Calculated properties

Within BLYP, delta-LiAlO<sub>2</sub> is found to have a calculated minimum direct band gap of 5.806 eV.
Within TASK, HfAuIn in F-43m is found to have a calculated minimum direct band gap of 1.393 eV.